rev-vdW-DF2 run on the reaction HI* → H* + I* on Mo(110) precovered with 1.8 CH2CHCHCH2 per nm², 1.12 nm² cell (remark: this method missed its lab check on clean surfaces' barriers; the layer has a lower arrangement that the search missed; any barrier to entering the layer is left out; the saddle is mainly another motion than the bond's breaking) finished: ETS relative to the gas-phase reactant = -0.71 eV
r2SCAN+rVV10//rev-vdW-DF2 run on reaction Ru(cod)(CO)3* → Ru(CO)3* + cod* on Ru(0001) precovered with 7.5 NH per nm², 1.59 nm² cell, cod: 1,5-cyclooctadiene (remark: the same calculation in rev-vdW-DF2 missed its lab check on clean surfaces' barriers; the layer has a lower arrangement that the search missed; only an estimate, as no saddle converged) finished: ETS relative to the gas-phase reactant = -1.41 eV, coverage-induced shift of the transition-state energy from its clean-surface value, both relative to the gas phase = 1.16 eV
optB88-vdW//rev-vdW-DF2 run on reaction Ir(acac)3* → Ir(CH3C(O)CC(CH3)O)(acac)2* + H* on Ir(111) precovered with 3.7 CH3 per nm², 1.61 nm² cell, acac: acetylacetonate (remark: the same calculation in rev-vdW-DF2 missed its lab check on clean surfaces' barriers; any barrier to entering the layer is left out) finished: ETS relative to the gas-phase reactant = -1.04 eV
RPBE//rev-vdW-DF2 run on reaction Al(CH3)2Cl* → Al(CH3)Cl* + CH3* on Al/Ni-terminated NiAl(110) precovered with 3.2 CH2CHCH2 per nm², slab area 0.94 × 10⁻¹⁴ cm² per cell (remark: the barrier may be too high, as the path starts above the reactants' lowest state; the saddle has no imaginary mode on a rigid slab) finished: ETS relative to the gas-phase reactant = 1.21 eV, coverage-induced shift of the transition-state energy from its clean-surface value, both relative to the gas phase = 1.15 eV